crystal  symmetry  system  theory  remark  result
CrHfAs2  P-3m1  biaxial ε_∥ = -2%, (0001) plane  LDA  -  net magnetic moment μ 0.0 μB per atom
BaSbAsO6  P312  -  TM  -  volume per atom 15 Å³/atom
Ag2HgSiSTe3  Cm  -  r2SCAN+SOC  -  E_form -0.2 eV/atom
NiSiP2  P-4m2  -  r2SCAN-L  -  E_form -0.3 eV/atom
ordered CaS0.5Te0.5  P4/mmm  -  r²SCAN  -  volume per atom 28 Å³/atom
PbGe3Si  Imm2  -  r²SCAN  -  wavenumber of the lowest-lying optical phonon at the Brillouin zone centre (negative if imaginary) 32.95 cm⁻¹
KNa2CdH5  Immm  -  r2SCAN+D4  -  wavenumber of the lowest-lying optical phonon at the Brillouin zone centre (negative if imaginary) 68.04 cm⁻¹; average high-frequency dielectric constant 3.708; directionally averaged long-wavelength refractive index 1.925
ordered Mg0.375Cd0.125Zn0.5S  P3m1  -  PET-OMAD-S (machine-learned potential)  without LO-TO splitting  highest-frequency Γ mode without LO–TO splitting 411 cm⁻¹